Simulation summary

DFT (PBEsol) run on MgInAlO4 in Imma, orthorhombic, Ge_Al defect, 1 in 4 finished: lattice constant a = 5.978 Å, length of lattice vector b = 6.173 Å, length of lattice vector c = 8.663 Å, average distance from the dopant site to its 6 nearest neighbors = 2.044 Å, ΔV_atom/V_atom = 2.452 %
revPBE run on Co3NiSi8 in Pmmm, orthorhombic, Vac_Si (q = 0) defect (next to 3 Co, 1 Ni and 6 Si), 24-atom cell finished: DOS near EF (about ±0.4 eV) = 0.345 states/eV per atom
optB88-vdW run on ordered Sc0.5In0.5N in P3m1, trigonal (remark: doubtful: it includes the strain energy of another functional's geometry) finished: formation energy = -0.95 eV per atom
DFT (PBE) run on WCo3 in Pmmm, orthorhombic finished: net magnetic moment μ = 0.56 μB per atom